First-principles data

At the DFT (r2SCAN) level, VTiC2 in P-3m1, No. 164 (spin-orbit: if heavy) shows an α²F-weighted log-average phonon energy from r2SCAN, including any correction for SOC of 25.6 meV, a clean-limit London penetration depth (r2SCAN, with any spin-orbit correction) of 79 nm, a ξ_clean (r²SCAN, incl. spin-orbit coupling correction, if any) of 17 nm, a relative spread of the superconducting gap over the Fermi surface (r2SCAN, with any SOC correction) of 81 % and a product λ⟨ω²⟩ of EPC constant and mean square phonon frequency in r2SCAN, with any SOC correction of 1259 meV².